{"compound": "Ru6In5Sn", "space_group": "Cmmm", "method": "r2SCAN", "density of states within about 0.4 eV of the Fermi level [states/eV per atom]": 0.929}
{"compound": "Sc4BiS3", "space_group": "I4/mmm, no. 139", "system": "-2% uniaxial deformation along [110]", "method": "r2SCAN", "density of states within about 0.2 eV of the Fermi level [states/eV per atom]": 0.465, "energy relative to the unstrained cell [meV/atom]": 2.713, "uniaxial stress, positive in tension [GPa]": -2.103}
{"compound": "Fe9CoPt2", "space_group": "C2/m, no. 12", "system": "(001) in-plane biaxial strain of +1.5%", "method": "EAM (force field)", "volume [Å³/atom]": 12}
{"compound": "GeSbTe3", "space_group": "P21/m, no. 11", "method": "r²SCAN+rVV10", "volume [Å³/atom]": 30}
{"compound": "Pb5CdSe6", "space_group": "P-3m1, no. 164", "system": "P = 2 GPa", "method": "HSE06", "lattice constant a [Å]": 4.258, "lattice constant c [Å]": 20.83, "density [g/cm³]": 8.239, "mean distance to the nearest neighbour [Å]": 2.994, "mean distance from the Se site to its 6 nearest neighbours [Å]": 3.011}
{"compound": "GdRuGe2", "space_group": "P21/m, no. 11", "method": "PBEsol", "density [g/cm³]": 8.764, "mean distance to the nearest neighbour [Å]": 2.523, "lattice constant a [Å]": 4.445, "lattice constant b [Å]": 4.283, "lattice constant c [Å]": 8.271, "β of the conventional cell [°]": 103.8}
{"compound": "C3Br3N3", "space_group": "C2/c, no. 15", "method": "r²SCAN50+SOC", "theoretical band gap [eV]": 7.4}
{"compound": "C2H4N2NiO4", "space_group": "P21/c, no. 14", "method": "N12", "remark": "not the ground state; doubtful: it includes the strain energy of another functional's geometry", "formation energy [eV/atom]": -0.7}